LDA run on In2Te [P-3m1], (0001) face, 16.6 Å thick film finished: near-Fermi-level density of states (DOS, window half-width ≈ 0.2 eV) = 0.368 states/eV per atom
HSE run on Ni4CaSb2 [I4/mcm], (100) face, 7.6 Å thick film finished: near-Fermi-level density of states (DOS, window half-width ≈ 0.2 eV) = 0.460 states/eV per atom
BLYP run on Ni5Al3 [Pbam], (100) surface, 12.4 Å film finished: near-Fermi-level density of states (DOS, window half-width ≈ 0.2 eV) = 0.515 states/eV per atom
LDA run on CoHfAs [Pnma], (100) face, 9.6 Å thick film finished: near-Fermi-level density of states (DOS, window half-width ≈ 0.2 eV) = 0.670 states/eV per atom
r²SCAN run on AlCo2Ir [P4/mmm], (110) face, 3.7 Å thick film finished: near-Fermi-level density of states (DOS, window half-width ≈ 0.2 eV) = 0.481 states/eV per atom, spin polarisation near the Fermi level = 4.14 %, maximum spin magnetic moment on a single atom = 1.785 μB
GGA-PBEsol run on half-Heusler BiNiZr finished: near-Fermi-level density of states (DOS, window half-width ≈ 0.2 eV) = 0.644 states/eV per atom, ⟨vF⟩ = 4.488 10⁵ m/s
r²SCAN run on In3Hf5 [P4/mmm], (110) face, 4.3 Å thick film (remark: doubtful) finished: near-Fermi-level density of states (DOS, window half-width ≈ 0.2 eV) = 1.135 states/eV per atom
HSE run on SnPtSc2 [P2_1/m] finished: near-Fermi-level density of states (DOS, window half-width ≈ 0.2 eV) = 0.127 states/eV per atom
GGA-PBEsol run on RhNb4Ta3, thin (110)-oriented layer, t ≈ 9 Å, outermost Nb atoms replaced with V finished: near-Fermi-level density of states (DOS, window half-width ≈ 0.2 eV) = 1.208 states/eV per atom, spin polarisation near the Fermi level = 1.18 %, maximum spin magnetic moment on a single atom = 1.323 μB
LDA run on Zr4N5, thin (100)-oriented layer, t ≈ 11 Å, outermost N atoms replaced with C finished: near-Fermi-level density of states (DOS, window half-width ≈ 0.2 eV) = 0.145 states/eV per atom
vdW-DF-C09 run on In2Ag8Mg [C2/m], (100) face, 7.2 Å thick film (remark: doubtful) finished: near-Fermi-level density of states (DOS, window half-width ≈ 0.2 eV) = 0.314 states/eV per atom
SOGGA run on Hf6Si2P [P-62m], (10-10) face, 6.2 Å thick film finished: near-Fermi-level density of states (DOS, window half-width ≈ 0.2 eV) = 1.183 states/eV per atom
LDA run on Ir2TaScCa [I-4m2], (100) face, 6.5 Å thick film finished: near-Fermi-level density of states (DOS, window half-width ≈ 0.2 eV) = 1.029 states/eV per atom
r2SCAN+SOC run on In2IrBa [R3m], (11-20) face, 9.3 Å thick film finished: near-Fermi-level density of states (DOS, window half-width ≈ 0.2 eV) = 0.770 states/eV per atom
r²SCAN run on Cu3Au2 [I4/mmm] finished: near-Fermi-level density of states (DOS, window half-width ≈ 0.2 eV) = 0.288 states/eV per atom
HSE run on Pd6Pt2Nb [C2/m], (001) face, 5.9 Å thick film finished: near-Fermi-level density of states (DOS, window half-width ≈ 0.2 eV) = 0.595 states/eV per atom
HSE12 run on Sn2RhLa [Cmcm], (001) face, 4.6 Å thick film finished: near-Fermi-level density of states (DOS, window half-width ≈ 0.2 eV) = 0.604 states/eV per atom
GGA-PBEsol run on IrB (iridium monoboride) [P-6m2], (11-20) face, 13.6 Å thick film finished: near-Fermi-level density of states (DOS, window half-width ≈ 0.2 eV) = 0.439 states/eV per atom
MVS run on TiHg [P4/mmm], (110) surface, 12.7 Å film finished: near-Fermi-level density of states (DOS, window half-width ≈ 0.2 eV) = 0.737 states/eV per atom, spin polarisation near the Fermi level = 15.02 %, maximum spin magnetic moment on a single atom = 1.220 μB
TM run on MoPt5 [Cmmm] finished: near-Fermi-level density of states (DOS, window half-width ≈ 0.2 eV) = 1.107 states/eV per atom
MS-B86bl run on MgRu2Ge2 [I4/mmm], (100) surface, 8.4 Å film finished: near-Fermi-level density of states (DOS, window half-width ≈ 0.2 eV) = 0.508 states/eV per atom
LDA run on In2NiY [Cmcm], (001) face, 14.5 Å thick film finished: near-Fermi-level density of states (DOS, window half-width ≈ 0.2 eV) = 0.735 states/eV per atom
r2SCAN+SOC run on HfV2P [Cmcm] finished: near-Fermi-level density of states (DOS, window half-width ≈ 0.2 eV) = 0.454 states/eV per atom
HSE run on Zn2Pd8As [Immm], (001) face, 6.6 Å thick film finished: near-Fermi-level density of states (DOS, window half-width ≈ 0.2 eV) = 0.333 states/eV per atom
HSE run on Ga2Y4N, thin (001)-oriented layer, ~15 Å thick, indexed on the ordered crystal's axes, outermost Y replaced by In (remark: doubtful) finished: near-Fermi-level density of states (DOS, window half-width ≈ 0.2 eV) = 0.261 states/eV per atom
HISS run on Ga2Pt4HfY [P-6m2], (11-20) face, 6.4 Å thick film finished: near-Fermi-level density of states (DOS, window half-width ≈ 0.2 eV) = 0.435 states/eV per atom
HSE run on PtGdSi [I4_1md], (110) face, 5.8 Å thick film finished: near-Fermi-level density of states (DOS, window half-width ≈ 0.2 eV) = 0.450 states/eV per atom, spin polarisation near the Fermi level = -14.65 %, maximum spin magnetic moment on a single atom = 7.148 μB
mBEEF run on NiBa2P [R3m], (11-20) face, 8.2 Å thick film finished: near-Fermi-level density of states (DOS, window half-width ≈ 0.2 eV) = 0.426 states/eV per atom
HSE run on NiZr4P [P4/mcc], (101) face, 6.1 Å thick film finished: near-Fermi-level density of states (DOS, window half-width ≈ 0.2 eV) = 0.731 states/eV per atom
HSE run on AlCuMg2 [P4mm] finished: near-Fermi-level density of states (DOS, window half-width ≈ 0.2 eV) = 0.283 states/eV per atom, ⟨vF⟩ = 12.26 10⁵ m/s
GGA-PBEsol run on Ni7PdFe4 [P-1], (001) face, 6.1 Å thick film finished: near-Fermi-level density of states (DOS, window half-width ≈ 0.2 eV) = 1.091 states/eV per atom, spin polarisation near the Fermi level = -72.41 %, maximum spin magnetic moment on a single atom = 2.944 μB
r²SCAN run on IrCu, (110) film, about 8 Å thick ({110} on the underlying tetragonal axes), with Ni for the outermost Cu finished: near-Fermi-level density of states (DOS, window half-width ≈ 0.2 eV) = 0.946 states/eV per atom, spin polarisation near the Fermi level = -14.18 %, maximum spin magnetic moment on a single atom = 0.793 μB